DFT results

At the HSE06, on the structure from r2SCAN level, BaCrF5 (P212121) shows an electronic permittivity of 2.43. According to r2SCAN meta-GGA, CaGaO(BO3) (Ccc2) has a lattice thermal conductivity along a at 300 K by the Boltzmann equation in r2SCAN of 3.31 W/(m K), a lattice thermal conductivity along b at 300 K by the Boltzmann equation in r2SCAN of 3.00 W/(m K), a lattice thermal conductivity along c at 300 K by the Boltzmann equation in r2SCAN of 4.07 W/(m K), a free path beyond which half of the heat is carried at 300 K by the Boltzmann equation in r2SCAN of 40.8 nm, a mean lattice thermal conductivity with one isotope of each element at 300 K by the Boltzmann equation in r2SCAN of 3.48 W/(m K) and a share of the heat-carrying phonons' scattering that is by four-phonon collisions at 300 K by the Boltzmann equation in r2SCAN of 16.2 %. According to HSE06 hybrid DFT, Mg2VN3 (Cmc21) has a calculated band gap of 3.2 eV. According to r2SCAN meta-GGA, the (310) face of antiperovskite Sc3TlC has a work function of 3.2 eV. At the r2SCAN meta-GGA level, Lu2CoAl3 (P63/mmc) shows an energy of formation of -0.5 eV per atom. At the r2SCAN meta-GGA level, PbIn2O5 (Cmcm) shows a lattice thermal conductivity along a at 300 K by the Boltzmann equation in r2SCAN of 4.51 W/(m K), a lattice thermal conductivity along c at 300 K by the Boltzmann equation in r2SCAN of 4.11 W/(m K), a free path beyond which half of the heat is carried at 300 K by the Boltzmann equation in r2SCAN of 23.1 nm, a mean lattice thermal conductivity with one isotope of each element at 300 K by the Boltzmann equation in r2SCAN of 3.96 W/(m K), a share of the heat-carrying phonons' scattering that is by four-phonon collisions at 300 K by the Boltzmann equation in r2SCAN of 20.1 % and a lattice thermal conductivity in its best direction at 300 K by the Boltzmann equation in r2SCAN of 4.51 W/(m K). According to HSE06 hybrid DFT, NaBiO2 (C2/c) has a calculated band gap of 2.2 eV. At the r2SCAN meta-GGA level, Pr4Ni3Ga (Pmm2) (remark: 4f moments left out) shows a net moment of 0.0 μB per atom.